Calculated properties

We ran HSE06-D3(BJ)//r2SCAN+rVV10 on the etch step (*O)3Si(OH) + H2O(g) + H2O(g) → (*O)2Si(OH)2 + *OH + H2O(g) (H2O breaking the Si-O back bond, with a second H2O as the proton's relay) on α-quartz SiO2 (10-10) slab, vicinal silanol coverage 7.6 nm⁻² (simulation cell of 1.31 nm²) (remark: r2SCAN+rVV10 missed its lab check on barriers; a lower path may exist) and found that its intrinsic activation barrier (referenced to the adsorbed reactants) is 2.51 eV, its relative TS energy (separated reactants = 0) is 1.26 eV and its reverse activation energy relative to the adsorbed products is 0.14 eV.

When the reaction B-N-H* + AlMe3 → B-N-AlMe2* + CH4 (next cycle's ligand exchange; following N-H* + BCl3 → N-BCl2* + HCl and then N-BCl2* + NH3 → N-BCl(NH2)* + HCl and then N-BCl(NH2)* + NH3 → N-B(NH2)2* + HCl; the grafted B is bonded to one NH of the surface) on β-Si3N4(0001) with 6.0 NH2 and 6.0 NH per nm² (1.50 nm² cell) is calculated with r2SCAN+rVV10 (remark: this method missed its lab check on barriers), the transition-state energy above the adsorbed reactants is 1.19 eV, the relative energy of the TS (separated reactants = 0) is -0.29 eV and the reverse activation energy relative to the adsorbed products is 1.78 eV.